* trigonal SiO<sub>2</sub> [P3<sub>1</sub>21], low-quartz structure, stretched by the same strain along both in-plane axes of (0001), thickness free to change: r²SCAN (remark: past the peak, where the crystal may have given way; past the first instability in r2SCAN) d(Si–O) of the most stretched bond at biaxial strain ε = 40% 1.972 angstrom